Calculated properties

InGa2 (I4/mmm), +3% biaxial strain in the (001) plane | HSE12s (remark: doubtful: the k-mesh, or the interpolation on it, may be too coarse) | volume: 22.1 Å³/atom